Computed values

With SevenNet-l3i5 (machine-learned potential), we obtain for zirconium boride (Zr₂B) (R3m, No. 160) a V/N of 17.1 Å3/atom.
Calculations on TiWN2 (Pmm2) with DFT-r2SCAN yield an E_form of -1.20 eV/atom.